## dried amorphous SiO2, with strained, exposed Si and 1.4 free OH per nm², tetrakis(dimethylamido)hafnium adsorbed on a full inhibitor layer of aniline (bound by aniline → C6H6N* + H*; 1.4 per nm²), 1.45 nm² cell, gas at 10 Pa
transition-state theory on ωB97M-V//r2SCAN+rVV10 results
remark: not checked against measurements; one patch of a glass that a learned potential made; the slab has a lower form; with estimated vibrations
log10 of the equilibrium fractional coverage by the intact molecule, ignoring reactions (250 °C): -0.1